Calculated properties

Si3C2Ge (space group Imm2), -1% biaxial strain in the (001) plane / PET-OMat-S (machine-learned potential) / strain energy Es 2.232 meV atom⁻¹ / average in-plane stress (tensile positive) -2.651 GPa
Al2GaN2P (space group P2_1), +3% uniaxial strain along [100], other dimensions held / PBE / electron effective mass 0.22 m0